Crystal  Case  Method  Remark  O 1s core-level binding energy shift relative to the O average in the defect-free film [eV]
amorphous InGaZnO$_{4}$ generated with a cooling rate of 270 K/ps  O atom (neighbours Ga at 1.89 Å (which has 4 O), In at 2.06 Å (5 O), In at 2.07 Å (5 O); 2.47 Å from the defect) at interstitial H (charge -1; as H on metal; nearest metals Ga at 1.8 Å, Zn at 1.8 Å, Zn at 2.0 Å, Ga at 2.7 Å and In at 3.5 Å)  r2SCAN ΔSCF  not checked against measurements; a learned potential made the glass; usually not the lowest form at this charge; without the cell's charged background, about 0.2 eV higher per unit of positive charge  -0.14